DFT results

CoNiP4V2 [P-3m1] by SevenNet-l3i5 (machine-learned potential) => elastic stiffness constant C44 112.4 GPa, ν (Hill average) 0.341, longitudinal wave velocity of the polycrystalline aggregate 7.213 km/s, transverse elastic wave velocity in the polycrystal 3.543 km/s, elastic Debye temperature θD 506.0 K
Se4TeZn5 [P3m1] by SevenNet-l3i5 (machine-learned potential) => elastic stiffness constant C44 15.80 GPa, ν (Hill average) 0.341, longitudinal wave velocity of the polycrystalline aggregate 3.874 km/s, transverse elastic wave velocity in the polycrystal 1.901 km/s, elastic Debye temperature θD 217.7 K